Simulation summary

| compound | case | method | remark | result |
|---|---|---|---|---|
| regular O atom (as a self-trapping site) near the interface of amorphous HfO2 on amorphous In3GaZn2O8 | 1.3 Å deep in the a-In₃GaZn₂O₈ layer measured from interface 1, bonded to 1 Hf and 2 In | TASK | one site in one model; one charge is only metastable; the glass itself may hold the carrier; the same calculation in HSE06 missed its lab check | transition level above valence band of amorphous In3GaZn2O8 (+2/+1) -0.93 eV; transition level above valence band of amorphous In3GaZn2O8 (+2/0) -0.93 eV; transition level above valence band of amorphous In3GaZn2O8 (+1/0) -0.92 eV |
| carbon substituting for oxygen together with added hydrogen near the amorphous Al₂O₃/amorphous In₃GaZn₂O₈ interface | a-Al₂O₃ side of interface 1, d = 0.3 Å | r2SCAN | one site in one model; a metastable level in HSE06; the glass itself may hold the carrier; the same calculation in HSE06 missed its lab check | transition level above valence band of amorphous In3GaZn2O8 (0/-1) 0.96 eV |